PBEsol on HSE06 geometries predicts that palladium at the aluminum position (PdAl) in alpha-Al₂O₃ (R-3c) (charge 0, spin 1/2, about C1 symmetry, nucleus: Al with 6 O at 1.85 to 1.98 Å, 2.81 Å from the atom with the most spin) (remark: the isotropic part lacks core polarization) has an a_iso(²⁷Al) of -5.14 MHz and a ²⁷Al anisotropic hyperfine constant b (A∥ = a + 2b) of 0.59 MHz.
DFT-HSE06 predicts that gold at the aluminum position (AuAl) in wurtzite AlN (charge -1, spin 1/2, about C3v symmetry, nucleus: Al with 4 N at 1.89 to 1.91 Å, 4.96 Å from the atom with the most spin) (remark: the isotropic part lacks core polarization) has an a_iso(²⁷Al) of 11.5 MHz and a ²⁷Al anisotropic hyperfine constant b (A∥ = a + 2b) of 1.49 MHz.